First-principles data

Within r2SCAN+SOC, a phosphorus dopant on a carbon site (PC) (next to 1 Mo and 3 Si) in WMoSi₃C₅ in R3m, #160 (sublattice concentration 1/20) is found to have an energy of substitution of 0.50 eV.
Within r²SCAN, an iridium dopant on a gallium site (Ir_Ga) in V₂GaC in P6₃/mmc, #194 (sublattice concentration 1/8) is found to have an energy of substitution of 0.37 eV.
Within LDA, Cl substituting for S in CdHg3STe3 in Amm2 (1 in 4) is found to have an energy of substitution of -0.06 eV.
Within GGA-PBEsol, a copper dopant on a tantalum site (CuTa) in TaAs in I4₁md, #109 (sublattice concentration 1/18) is found to have an energy of substitution of 3.05 eV.
Within r²SCAN, a rhenium dopant on a zinc site (ReZn) in chalcopyrite ZnGeAs₂ (sublattice concentration 1/8) is found to have an energy of substitution of 2.79 eV.
Within GGA-PBEsol, a sodium dopant on a tantalum site (NaTa) in WC-type TaN (sublattice concentration 1/18) is found to have an energy of substitution of 3.99 eV.
Within r2SCAN+D3(BJ), a bromine dopant on a tellurium site (BrTe) (next to 2 Sb and 1 Sc) in ScSbSe₂Te in P1, #1 (sublattice concentration 1/6) is found to have an energy of substitution of 0.07 eV.
Within HSE06, a nickel dopant on a palladium site (NiPd) in Y₂RhPd in P4/mmm, #123 (sublattice concentration 1/8) is found to have an energy of substitution of 1.39 eV.